Computed values

When the reaction O-Zr(NEtMe)3* + H2 → O-ZrH(NEtMe)2* + HNEtMe (co-reactant's ligand exchange; following O-H* + Zr(NEtMe)4 → O-Zr(NEtMe)3* + HNEtMe; the grafted Zr is bonded to one O and one OH of the surface) on α-cristobalite SiO2(101) at a hydroxyl coverage of 4.9 nm⁻² (one OH per silanol Si) (1.63 nm² cell) is calculated with HSE06-D3(BJ)//r2SCAN+rVV10 (remark: not checked against measurements), the ΔE_ads of the pre-reaction complex (negative when bound) is -0.11 eV, the energy of reaction ΔEr (reactants and products both separated) is 1.19 eV, the overall reaction energy at the most favourable site found (isolated reactants → isolated products) is 0.82 eV, the reaction energy from isolated reactants to adsorbed products (before desorption) is 0.23 eV and the desorption energy of the gas-phase product is 0.96 eV.

We ran rev-vdW-DF2//r2SCAN+rVV10 on the reaction GeH2(g) + Cl* → GeH2Cl* (insertion in a surface bond) at a surface Si atom on Cl:Si(111) surface (1.15 nm² cell) (remark: not checked against measurements) and found that its ΔE_ads of the pre-reaction complex (negative when bound) is -0.33 eV and its energy change on forming the product from the separated reactants is -1.61 eV.

When the reaction N-SiH3* + N2H4 → N-SiH2(NHNH2)* + H2 (co-reactant's ligand exchange; following N-H* + SiH3(NiPr2) → N-SiH3* + HNiPr2; the grafted Si is bonded to one NH of the surface) on β-Si3N4(0001) (NH2: 6.0/nm², NH: 6.0/nm²) (1.50 nm² cell) is calculated with r2SCAN+rVV10 (remark: not checked against measurements), the ΔE_ads of the pre-reaction complex (negative when bound) is -0.43 eV, the energy of reaction ΔEr (reactants and products both separated) is -0.46 eV, the overall reaction energy at the most favourable site found (isolated reactants → isolated products) is -0.67 eV, the reaction energy from isolated reactants to adsorbed products (before desorption) is -0.52 eV and the desorption energy of the gas-phase product is 0.06 eV.

We ran RPBE//r2SCAN+rVV10 on the etch step (*Ge)2(*GeH)Ge(CH3) + H2O(g) → (*Ge)2Ge(CH3)(OH) + *GeH2 (H2O breaking the Ge-Ge dimer bond) on Ge(100)-(2×1), with one H on each dimer atom (1.28 nm² cell) (remark: not checked against measurements) and found that its ΔE_ads prior to reaction (< 0 when bound) is 0.04 eV and its energy of reaction (infinitely separated reactants to product) is 0.67 eV.